First-principles data

compound & symmetry & system & method & remark & ω$_{max}$(Γ) [cm-1] \\
\hline
monoclinic Sc$_{3}$InAl$_{2}$N$_{6}$ & Cm, monoclinic & +0.75% biaxial strain in the (001) plane & GGA-PBEsol & without LO-TO splitting & 692 \\
MgZrRuIn & P4mm & - & GGA-PBEsol & without LO-TO splitting & 299 \\
tetragonal PtAu & P4/mmm, tetragonal & +1% biaxial strain in the (110) plane & GGA-PBE & without LO-TO splitting & 160 \\
trigonal ordered LiGaS$_{0.5}$Se$_{1.5}$ & P3m1, trigonal & - & PBE+D3(BJ) & without LO-TO splitting & 442 \\